Calculated properties

Ba2CPNBr2 [Cm] | DD-RSH-CAM | median energy of optical excitations 8.989 eV
Ba2ZnHgO4 [P21/m], 2 + 2 superlattice | RS-DDH | median energy of optical excitations 10.02 eV